First-principles data

When the third intermediate in the aqueous cleavage of the Si-N bond of Si(NH2)F2-NHSiH3 (a cluster model of silicon nitride) by H3PO4 (3 further explicit waters, etchant at 1 mol/L, associative path; at this point: adduct) is calculated with B3LYP-D4/C-PCM, the silicon–nitrogen separation along the bond to the leaving group is 1.933 Å.
We ran B3LYP-D4/C-PCM on the third transition state in the aqueous cleavage of the Si-N bond of Si(NH2)3-NHSi(OH)3 (a cluster model of silicon nitride) by water (3 further explicit waters, in pure water, associative path; at this point: H transfer) and found that its silicon–nitrogen separation along the bond to the leaving group is 1.990 Å and its unsigned wavenumber of the imaginary mode is 1002 cm^-1.
When the first transition state in the aqueous cleavage of the Si-N bond of Si(NHSiH3)3-NH2 (a cluster model of silicon nitride) by OH⁻ with N(CH3)4⁺ (3 further explicit waters, etchant at 1 mol/L, its parts already together, associative path; at this point: Si-O forms) is calculated with B3LYP-D4/C-PCM, the silicon–nitrogen separation along the bond to the leaving group is 1.747 Å, the unsigned wavenumber of the imaginary mode is 120 cm^-1, the internuclear distance of the nascent Si–O bond is 2.554 Å and the bond angle between the attacking and departing groups is 80 °.
When the reactant complex of the gas-phase ligand exchange SiH3N(CH3)2 + AlI3 → SiH3I + Al(N(CH3)2)I2 (singlet) is calculated with ωB97X-D3(BJ), the Si-N bond length (bond that breaks during the reaction) is 1.82 Å, the Mayer bond order of the reaction's scissile Si–N bond is 0.83, the Al-I bond length (bond that breaks during the reaction) is 2.48 Å, the Mayer bond order of the reaction's scissile Al–I bond is 1.11, the r_Si–I (bond formed during the reaction) is 3.64 Å and the Si-I Mayer bond order (bond formed by the reaction) is 0.05.